First-principles data

We ran r2SCAN meta-GGA on a cerium dopant on a titanium site (Ce_{Ti}) in tetragonal PbTiO₃ [#99] and found that its nearest-neighbour Ce–O distance, charge state +2 is 2.16 Å, its off-center distance of the Ce dopant, charge state +2 is 0.04 Å, its nearest-neighbour Ce–O distance, charge state -1 is 2.16 Å and its off-center distance of the Ce dopant, charge state -1 is 0.14 Å. We ran rev-vdW-DF2 on the process 1/2 Mo₂Cl₁₀ (solid) → MoCl₅ (gas) (4 formula units per primitive cell of the P21/c molecular crystal) (remark: this method missed its lab check on differences between like compounds; probably too high, as the crystal has no thermal expansion or disorder; the crystal's vibrations may need more k-points; the crystal's electronic state is unsure) and found that its Δ_subS at 298 K and 1 bar is 189 J/(mol K). We ran B2GP-PLYP-D3(BJ)//ωB97X-D3(BJ) on the gas-phase dissociative ionization e⁻ + InMe2(iPr-amd) → InMe2⁺ + iPr-amd + 2 e⁻ (iPr-amd: N,N'-diisopropylacetamidinato) (remark: not checked against measurements) and found that its 0 K thermochemical limit for the reaction is 9.71 eV. When a nickel dopant on an aluminum site (Ni_{Al}) in wurtzite AlN (defect charge -2, spin moment 1 μ_B, n_def = 1×10²⁰ cm⁻³, scattering by free carriers excluded, direction-averaged) is calculated with PBEsol (partly with r²SCAN force constants) + T-matrix and Boltzmann transport (remark: the same calculation in r2SCAN missed its lab check on dopants that give free carriers; the defect's scattering is probably a little low; leaves out scattering by the defect's spin or reorientation; sensitive to a small gap between the defect's levels), the loss of lattice thermal conductivity (LTC) at 300 K is 63 % and the 300 K thermal resistivity rise due to defects is 5.6 m K/kW. When gaseous InMe2(hfac) (name: (hexafluoroacetylacetonato)dimethylindium) is calculated with G0W0@ωB97X-D3(BJ)//ωB97X-D3(BJ), the vertical ionization energy from occupied level 1 (counted from the HOMO, degenerate levels as one) is 9.6 eV. When an interstitial tantalum atom (Taᵢ) in alpha-Al₂O₃ is calculated with DD-RSH-CAM (remark: a lower state may be missing; the guest may have taken a host atom's site; spin-orbit coupling matters here, and is left out; less sure for a partly filled d or f shell; an unsure finite-size correction; the host's gap may be too wide; this method missed its lab check), the (5+/4+) thermodynamic transition level above the valence band edge is 4.25 eV. When CHOH adsorbed on Ru(0001) precovered with 2,3-dimethylbutadiene at 1.3 molecules per nm² (1.59 nm² cell, dmbd: 2,3-dimethylbutadiene) is calculated with rev-vdW-DF2 (remark: an adsorbed state may be short-lived), the shortest adsorbate-to-substrate C–Ru bond distance is 2.06 Å, the shortest adsorbate-to-substrate O–Ru bond distance is 2.22 Å, the C-H bond length of the adsorbed species is 1.10 Å, the C-O bond length of the adsorbed species is 1.49 Å and the O-H bond length of the adsorbed species is 0.98 Å. We ran r²SCAN on HSE06 geometries on the silicon-manganese pair (Si_{Ga}–Mn_{Ga}) in wurtzite GaN (charge 0, spin 5/2, about Cs symmetry, nucleus: Ga with 4 N at 1.91 to 1.97 Å, 3.19 Å from the atom with the most spin, mean of 2 alike) and found that its e²qQ/h for ⁶⁹Ga is -10.7 MHz and its spin density integrated over the atom's Voronoi cell is 0.009 electrons. When F migration (outward) at ZrSi₂(021) (Si termination) (with c < a < b, 9.8 fluorine atoms per square nanometre adsorbed (6 per cell), the most weakly bound one diffusing from its most stable site between 2.58 and 5.16 Å deep to its most stable site up to 2.58 Å deep, the others staying on the surface) is calculated with r²SCAN+rVV10 on rescaled rev-vdW-DF2 geometries (remark: not checked against measurements; a lower minimum on the inner side makes the barrier from there higher; the saddle leads to a state with another adatom moved), the effective barrier for the overall process, ZPE not included is 0.73 eV. When an interstitial iodine atom (Iᵢ) in Ni₃Si [#221] (kick-out configuration with I on the Si site, in equilibrium with 1 bar HI and 1 bar H₂, provided no compound precipitates) is calculated with r2SCAN meta-GGA (remark: not checked against measurements; the lowest interstitial has a host atom off its site, which may take a high barrier to reach; the whole cell distorts with the interstitial, so it may depend much on the cell's size; the small cell strains the interstitial, raising its energy), the log10 of the iodine solubility (atoms per host atom) at 100 °C is -112.5, the log10 of the iodine solubility (atoms per host atom) at 400 °C is -64.2 and the log10 of the iodine solubility (atoms per host atom) at 800 °C is -41.7. When the lithium-hafnium pair (Li_{Ga}–Hf_{Ga}) in β-Ga₂O₃ (charge +1, spin 1, on the Ga site with 4 O at a mean 1.84 Å and the Ga site with 6 O at a mean 2.00 Å, about C1 symmetry, nucleus: Hf with 6 O at 2.02 to 2.15 Å, part of the defect, 4.85 Å from the atom with the most spin) is calculated with DD-PBE0 on HSE06 geometries (remark: the isotropic part lacks core polarization), the Hf-177 isotropic HFCC is -0.01 MHz and the axial part (A∥ − A_iso)/2 of the ¹⁷⁷Hf hyperfine tensor is 0.02 MHz. We ran PBE0-D3(BJ) on r²SCAN+rVV10 geometries on the reaction Al-O + H2 → Al-H + H-O of one molecule with one Al-O bond in amorphous LaAlO3 (lowest found in a search over such bonds) (remark: the same calculation in r2SCAN+rVV10 missed its lab check on reaction energies; a learned potential made the glass; the search is unsure in glasses with a metal; the attacked bond doesn't fully break) and found that its overall reaction energy from the free gas molecule and guest-free glass to the product (negative if downhill) is -0.22 eV. When O-site vacancy in 5:1 Ga:Zn amorphous oxide (cation atomic ratio) is calculated with HISS + transition-state theory with r²SCAN prefactors (remark: a learned potential made the glass; not checked against measurements), the sample-to-sample standard deviation of the diffusion activation energy, charge +2, 100–400 °C is 0.25 eV. When Mg on Hf's site next to S on O's site in monoclinic HfO2 [P21/c] (charge -2, on the O site with 3 Hf at 2.04 to 2.14 Å) is calculated with r2SCAN meta-GGA, the mean Bader charge per atom for 2 O atoms lying 2.3 Å from the defect center is -1.31 e, the QTAIM charge of a single O atom 2.4 Å away from the defect centre is -1.36 e, the QTAIM charge of a single O atom 2.6 Å away from the defect centre is -1.31 e, the QTAIM charge of a single O atom 2.7 Å away from the defect centre is -1.39 e, the QTAIM charge of a single O atom 3.1 Å away from the defect centre is -1.38 e and the Bader charge on a single Hf atom at 3.1 Å from the defect centre, the lower of 2 distinct values there is 2.56 e. When Hf on In's site next to a vacancy of In in bixbyite In2O3 [Ia-3] (in its lowest form at each charge) is calculated with HSE06 hybrid DFT (remark: not checked against measurements), the change in defect formation energy at -1.5% volumetric strain under hydrostatic deformation, charge state -2, Fermi level at the VBM is 76 meV, the change in defect formation energy at +1.5% volumetric strain under hydrostatic deformation, charge state -2, Fermi level at the VBM is -90 meV, the formation energy shift for q = -2 at E_F = E_V under -2% in-plane biaxial strain on (001), energetically preferred orientation is -46 meV, the formation energy shift for q = -2 at E_F = E_V under +2% in-plane biaxial strain on (001), energetically preferred orientation is -276 meV, the formation enthalpy change of the defect in charge state -2 with uniaxial loading along [110] to -1% strain, preferred orientation, Fermi energy at the valence-band edge is -27 meV and the formation enthalpy change of the defect in charge state -2 with uniaxial loading along [110] to +1% strain, preferred orientation, Fermi energy at the valence-band edge is -56 meV. We ran r²SCAN+rVV10 on the etch reaction AgCl(s) + THF(g) → AgCl(THF)(g) of bulk AgCl [Fm-3m] and found that its overall reaction energy per atom removed is 1.40 eV. We ran LAK ΔSCF on r²SCAN geometries on the metal atom (of those within 4 Å) whose 1s level changes most at interstitial H (charge +1) in low-density amorphous InGaZnO₄ (5.53 g/cm³) (remark: not checked against measurements; a learned potential made the glass; some sites include a lasting rearrangement of the glass) and found that its site-to-site variation (1σ) in the Ga 2p core-level shift across the 12 sites where the atom in question is Ga is 0.27 eV and its site-to-site variation (1σ) in the In 3d core-level shift across the 12 sites where the atom in question is In is 0.32 eV. When IrCp(CO)2 adsorbed on Ir(211) precovered with 7.7 O per nm² (1.82 nm² cell) is calculated with rev-vdW-DF2 (remark: this method missed its lab check on clean surfaces; an adsorbed state may be short-lived), the E_ad (negative = bound) is -2.13 eV. We ran r²SCAN with half a core hole on an O atom (of a hydroxyl; neighbours Zn at 1.94 Å (which has 4 O), Zn at 2.01 Å (4 O), Zn at 2.10 Å (4 O); H at 0.994 Å; 0.99 Å from the defect) at interstitial H (charge +1; as a hydroxyl; nearest metals Zn at 2.5 Å, Ga at 2.5 Å, Zn at 2.5 Å, Zn at 2.6 Å and Zn at 2.7 Å) in amorphous GaZnO_x (Ga/Zn = 1/5) (spectral broadening 1 eV, measured ZnO peak used as the energy calibration standard) (remark: not checked against measurements; a learned potential made the glass) and found that its X-ray absorption cross-section σ at O K-edge peak 1 of 3 is 0.70 Mb, its cross section at the 2nd of 3 maxima in the O K-edge NEXAFS is 1.60 Mb and its O K-edge absorption cross section at the 3rd of 3 peaks is 0.56 Mb. We ran r²SCAN ΔSCF on r²SCAN+rVV10 geometries on a C atom (in C4H13N2Si; bonded to 3 H and N; one of 4 alike) of the adsorbed product of the step SiH(NMe2)3 → SiH(NMe2)2* + NMe2* on bare wurtzite ZnO(10-10) (coverage 0.75 per nm²) (remark: not checked against measurements; the product may have lower forms) and found that its C 1s BE shift relative to C coordinated to 3 H and one N in tris(dimethylamino)silane (TDMAS) vapor is 0.67 eV, its C 1s XPS binding energy shift due to initial-state effects, relative to C attached to 3 H and N in 3DMAS vapor is 1.50 eV and its relaxation contribution to the C 1s BE shift relative to C bonded to 3 H and N in the free SiH(NMe2)3 molecule is -0.83 eV. We ran RPBE//r²SCAN+rVV10 on the etch step F2(g) → F (on a further Si and its neighbour Si) + F (on the site's own Si), with the surface's Si-Si parted (the first reaction of F2 near the Si-Si chain bond of (*Si)(*SiH)SiF2; once the site has reacted with 1 HF) on (110) surface of silicon with every outermost atom terminated by a single hydrogen atom (cell area 1.25 nm²) (remark: not checked against measurements) and found that its energy of adsorption before reaction (negative = favourable) is 0.06 eV and its reaction energy ΔE_r (product relative to isolated reactants) is -5.13 eV. We ran HSE06 on r²SCAN geometries on a Ga atom (bonded to 4 O; 2.94 Å from the defect) at an O vacancy holding one H (charge -1; as H on metal; the missing O was bonded to 1 Ga and 2 Zn; nearest metals Zn at 1.5 Å, Zn at 2.1 Å, Ga at 2.7 Å, Ga at 2.9 Å and Ga at 3.4 Å) in amorphous Ga-Zn oxide (Ga:Zn = 1:1) (remark: such values missed their lab check; a learned potential made the glass; metals trap two of the electrons) and found that its ⁷¹Ga C_Q is -11.3 MHz. We ran r2SCAN meta-GGA on polar orthorhombic (Pca21) Hf₀.₇₅Zr₀.₂₅O₂ with Ba on 6.25% of the cation sites and compensating vacancies on 3.12% of the O sites (cell relaxed to zero stress, single Hf₂₃Zr₇Ba₂O₆₂ SQS, all units switched together through Pbcm, oxygen penetrating the cation planes) (remark: the same calculation in r2SCAN+rVV10 missed its lab check; real films switch at far lower fields) and found that its theoretical intrinsic coercivity from the steepest slope of the polarization-reversal path, forward is 17.6 MV/cm and its intrinsic coercive field for backward switching, from the steepest slope of the energy path is 17.5 MV/cm. We ran r²SCAN+rVV10 on the etch step (*Ge)GeF3 + F(g) → *Ge• + GeF4(g) (F• breaking the last Ge-Ge back bond; once the site has reacted with 2 F2) on Si₀.₅Ge₀.₅(100)-(2×1), with one F on each dimer atom (1.22 nm² supercell) (remark: this method missed its lab check on barriers; no saddle was found; one random arrangement of the alloy; semilocal DFT tends to lower or remove radicals' barriers) and found that its forward activation energy, relative to the initial state (IS) is 0.00 eV.